DFT results

- monoclinic PdNi3Si4 (Pm), neutral V_{Si} (site 2 of 4), 32-atom simulation cell: r²SCAN D(E) averaged from about 0.4 eV below to about 0.4 eV above E_F 0.268 states/eV per atom
- orthorhombic WSiGe (010) surface (Pmmn), d_slab = 16.1 Å: LDA work function φ 4.7 eV
- rhombohedral PbSiCS (R3m): PBEsol+D3 (remark: doubtful) hole effective mass (harmonic mean over directions) 0.733 mₑ
- monoclinic ordered Si0.5Ge0.5 (P21): r²SCAN ΔE_f 0.0 eV/atom
- MgCuAs (P4/nmm), (001) surface, 18.7 Å film: PBEsol work function φ 3.2 eV
- Al4TeSeSO, free-standing 2D crystal: PBEsol+D3(BJ) (remark: doubtful: it includes the strain energy of another functional's geometry) mixing energy relative to isostructural Al4TeSeS2 and Al4TeSeO2 sheets 25.59 meV/atom
- rhombohedral ordered In0.5Al0.5As0.5Sb0.5 (11-20) surface (R3m), d_slab = 6.5 Å: PBE surface energy per unit area 0.4 J m⁻²
- Bi4TeS3Se2 (P2/m): MACE-MPA-0+D3(BJ) (machine-learned potential) ΔE_f -0.4 eV/atom
- ordered HfSTe0.5Se0.5, free-standing 2D crystal: SCAN IP 5.5 eV
- monoclinic Na2LiN3C3O3 (Cm): PBE cell parameter a 6.195 Å, unit cell dimension b 10.75 Å, cell length c 5.423 Å
- L10 NiPt (110) surface, d_slab = 7.6 Å: vdW-DF-C09 work function φ 5.2 eV
- rhombohedral Sc2H3F3 (R32), Cl_{F}, 1 out of 12: PBE cell parameter a 5.536 Å, cell length c 13.93 Å, average distance from the dopant site to its 2 nearest neighbors 2.486 Å, change in average atomic volume -1.665 %
- hexagonal molybdenum monoarsenide (MoAs) (P63/mmc), neutral V_{Mo} (site 1 of 2), Mo-rich limit, 32-atom supercell: PBEsol E_form 1.3 eV
- tetragonal TiAu2 (001) surface (I4/mmm), d_slab = 8.5 Å: PBEsol surface energy per unit area 1.9 J m⁻²
- rhombohedral bismuth (R-3m): PBEsol cell parameter a 4.526 Å, cell length c 11.64 Å, D_calc 10.08 g cm⁻³, average distance from each atom to its closest neighbor 3.079 Å, shortest interatomic distance d_min 3.079 Å; vs lab value: a = 4.547, c = 11.861 Å (hexagonal axes, polycrystal, phase in warm-pressed Si-Pb-Bi compact, X-ray diffraction), density = 9.8 g/cm³ (A7, 293 K)
- monoclinic ordered W0.5Mo0.5Si2 (100) surface (C2/m), d_slab = 15.6 Å: PBEsol surface energy per unit area 2.7 J m⁻²